DFT results

## lithium lanthanum aluminum telluride Li₂LaAlTe₄ [No. 10]
r2SCAN+D3(BJ) results
remark: doubtful: it includes the strain energy of another functional's geometry
energy of formation: -1.08 eV/atom

## magnesium mercury zinc telluride MgHgZnTe₃ [No. 8]
PET-OMAD-S (machine-learned potential) results
energy of formation: -0.44 eV/atom

## Tl₃H₂F [No. 139]
PBEsol results
energy of formation: -0.24 eV/atom

## GeSiC [Cm]
rev-vdW-DF2 results
remark: doubtful: it includes the strain energy of another functional's geometry
energy of formation: 0.38 eV/atom

## magnesium gallium selenide MgGa₂Se₄ [No. 111]
HSE06 results
energy of formation: -0.91 eV/atom

## ordered Sr₀.₅Ba₀.₅Al [No. 38]
LDA results
energy of formation: -0.20 eV/atom

## NaTaF6 [Fm-3m]
MS2 results
energy of formation: -3.09 eV/atom

## InCaCsBr₂Cl₄ [No. 5]
r2SCAN results
energy of formation: -1.99 eV/atom

## scandium hafnium oxide ScHfO₂ [No. 194]
PBEsol results
energy of formation: -2.62 eV/atom

## Hg3Zn2Se2Te3 [R3m]
PBEsol results
energy of formation: -0.26 eV/atom

## ordered Zr₁.₅Ti₀.₅N₂O [No. 8]
r2SCAN results
energy of formation: -2.28 eV/atom

## RbAlSi [P-6m2]
WC results
energy of formation: -0.01 eV/atom

## TaSiP [No. 129]
WC results
energy of formation: -0.70 eV/atom

## cadmium zinc selenide CdZn₂Se₃ [No. 9]
PBEsol results
energy of formation: -0.63 eV/atom

## intermetallic ReFePd [No. 156]
PET-OMat-S (machine-learned potential) results
remark: not the ground state
energy of formation: 0.13 eV/atom

## Hf2Se4I3Br [P1]
rVV10 results
energy of formation: -1.04 eV/atom

## SrGa4O7 [C2/c]
r2SCAN+D4 results
remark: doubtful: it includes the strain energy of another functional's geometry
energy of formation: -2.33 eV/atom

## intermetallic Zr₄Cd [No. 139]
SG4 results
energy of formation: -0.07 eV/atom

## ordered Mg₀.₅Hg₀.₅S [No. 166]
PBEsol results
energy of formation: -0.77 eV/atom

## intermetallic ScHf₃Zr₂ [No. 189]
r2SCAN results
energy of formation: -0.01 eV/atom

## chalcopyrite GaCuS₂
PET-MAD-S 1.6 (machine-learned potential) results
energy of formation: -0.74 eV/atom

## Sr2HfAlO6 [Fm-3m]
r2SCAN results
energy of formation: -3.32 eV/atom

## ordered ReS₁.₅Se₀.₅ [No. 6]
vdW-DF3-opt1 results
energy of formation: -0.46 eV/atom

## ordered BeCdS₀.₅Te₁.₅ [No. 25]
PET-MAD-S 1.6 (machine-learned potential) results
energy of formation: -0.55 eV/atom

## ordered LuGaSi₀.₅Ge₁.₅O₇ [No. 12]
r2SCAN+D3(BJ) results
energy of formation: -2.48 eV/atom

## hafnium scandium boride HfScB₄ [No. 191], 2:2 superlattice
r2SCAN results
energy of formation: -1.00 eV/atom

## lanthanum lithium copper silicide La₂LiCuSi₂ [No. 187]
vdW-DF3-opt2 results
energy of formation: -0.57 eV/atom

## Ti6Sc2O [P-3m1]
r2SCAN+D3(BJ) results
energy of formation: -0.64 eV/atom

## magnesium zinc hafnium oxide MgZnHfO₄ [No. 8]
r2SCAN results
energy of formation: -2.86 eV/atom

## lithium magnesium vanadium oxide LiMgVO₄ [No. 63]
PBEsol results
energy of formation: -2.60 eV/atom

## rubidium magnesium thorium selenide Rb₂MgThSe₄ [No. 10]
r2SCAN results
energy of formation: -1.71 eV/atom

## ordered In₀.₄Ga₀.₆As [No. 44]
LAK results
remark: doubtful: it includes the strain energy of another functional's geometry
energy of formation: -0.44 eV/atom